Simulation summary

MgAuZn₂(100) surface (I4/mmm), 6.0 Å thick | r2SCAN meta-GGA | specific surface energy: 1.09 J m⁻²
Pd9GaSn2 (P4/mmm) | DFT (PBEsol) | electronic density of states near the Fermi level (within about 0.4 eV): 0.625 states/eV per atom | Voigt–Reuss–Hill shear modulus: 56.05 GPa | Young's modulus (Voigt–Reuss–Hill average): 152.5 GPa | elastic constant C11: 227.5 GPa | elastic constant C12: 159.1 GPa | elastic constant C13: 159.5 GPa
CsBF₄(010) surface (Pnma), 8.7 Å thick | DFT-LDA | ionization potential (IP): 8.42 eV
RbH2SeI (Pmma), Na substituting for Rb, 1 in 8 | r2SCAN+SOC (remark: doubtful: it includes the strain energy of another functional's geometry) | substitution energy: 0.72 eV
Mg₂SiO₄ (Fd3̄m), substitutional molybdenum on the magnesium site, substituted fraction x = 1/16 | PBEsol+U | net magnetic moment of the simulation cell (spin only): 1.999 μB | maximum local spin moment: 1.757 μB
MoAl₅ (R3̄c), substitutional cadmium on the molybdenum site, substituted fraction x = 1/8 | DFT (PBEsol) | substitution energy: 3.20 eV
Au₂AgInSb (P3m1), neutral silver antisite on the antimony site, 30-atom supercell | r2SCAN meta-GGA | electronic density of states near the Fermi level (within about 0.4 eV): 0.330 states/eV per atom
LiScI4 (C2/m), Te substituting for I (next to 1 Li and 2 Sc), 1 in 24 | DFT-LDA (remark: doubtful: it includes the strain energy of another functional's geometry) | substitution energy: 2.35 eV
IrAsTe, (010) slab, ≈12 Å thick, Te → Se substitution at the outermost Te sites | HSE06 hybrid DFT | EA: 4.35 eV
ZnO (I4cm) | GW (G0W0 from r2SCAN) | calculated largest eigenvalue gap in the neighborhood of the Fermi level: 2.618 eV | calculated highest occupied to lowest unoccupied eigenvalue gap: 2.618 eV; vs lab value: ZnO (phase not stated): band gap 3.2 eV (probably optical gap)
TiTe₄ (P4/mcc) | DFT (PBEsol) | volume per atom: 27.7 Å³ per atom
SnC2N4 (Pn-3m) | B3PW91 | strong-absorption onset (α = 10 μm⁻¹): 6.644 eV | R(589 nm): 3.738 % | real part of the complex refractive index at 589 nm: 1.479 | k (589 nm): 0.000 | real part of the complex refractive index at 193 nm: 2.014 | k (193 nm): 0.047
Sn2PtSe6 (R-3) | HSEsol | calculated min. direct gap: 1.827 eV | hole conductivity effective mass (directional harmonic mean): 0.362 mₑ
Cs₃CoCl₅ (I4/mcm), neutral copper interstitial defect, 36-atom supercell | r2SCAN meta-GGA | greatest distance moved by any host atom: 0.745 Å
HfV₈W₃ (P3m1) | DFT (PBEsol) | volume per atom: 14.3 Å³ per atom
TaW₅(100) surface (C2/m), 14.3 Å thick | r2SCAN meta-GGA | average distance from each atom to its closest neighbor: 2.694 Å | film thickness t from the outermost nuclear positions: 12.59 Å | min. internuclear distance: 2.575 Å